Simulation summary

| crystal | space group | system | method | result |
|---|---|---|---|---|
| Cs3Sb2I9 | P63/mmc | 121Sb Mössbauer spectrum | r²SCAN+rVV10 | Sb Mössbauer isomer shift with respect to InSb -8.05 mm/s; e²qQ for Sb 1.60 mm/s; EFG V<sub>zz</sub> (Sb) -3.65 ×10²¹ V/m²; EFG asymmetry (Sb) 0.00 |
| monoclinic Ca3 O12 Pu1 Ti4 | Pm | - | HSE06 | calculated band-gap energy 0.00 eV |
| monoclinic Au1 Ga1 N1 Sr2 | P2<sub>1</sub>/m | - | r2SCAN | interband ε<sub>2</sub> at 3 eV 6.4; interband ε<sub>2</sub> at 5 eV 5.5 |
| tetragonal Ge1 Pt2 Rh1 | P4/mmm | - | r2SCAN | ε′(633 nm) 21; imaginary part of the relative permittivity at 633 nm 46 |